formula; system; theory; Bader charge of the reacting Ru atom at the transition state [e]; Bader charge of the reacting C atom at the transition state [e]; Bader charge of the reacting H atom at the transition state [e]
clean Ru(0001) surface; "reaction HfCp(NMe2)3 → C11H22HfN3* + H* (by C-H scission; HfCp(NMe2)3 = (cyclopentadienyl)tris(dimethylamido)hafnium) at a full inhibitor layer of 3-hexyne (bound by hexyne → C6H9* + ½ H2; 3.2 per nm²), A = 1.57 nm² per cell"; r2SCAN+rVV10; 0.02; 0.49; -0.18